DFT results

We ran r2SCAN+SOC on Heusler ScPd2Sn (Fm-3m) and found that its density of states within about 0.2 eV of the Fermi level is 0.448 states/eV per atom and its mean Fermi velocity is 5.223 10⁵ m/s. We ran HSE06 on SrCaZnGa (Amm2) and found that its density of states within about 0.2 eV of the Fermi level is 0.588 states/eV per atom and its mean Fermi velocity is 4.660 10⁵ m/s. We ran LDA on SrIrGa3 (I4mm) and found that its density of states within about 0.2 eV of the Fermi level is 0.483 states/eV per atom. When CrB-type tantalum monoboride (uniaxially strained by +1.5% along [001]) is calculated with GGA-PBEsol, the density of states within about 0.2 eV of the Fermi level is 0.205 states/eV per atom, the mean Fermi velocity is 6.561 10⁵ m/s, the energy relative to the unstrained cell is 3.752 meV/atom and the uniaxial stress, positive in tension is 7.298 GPa.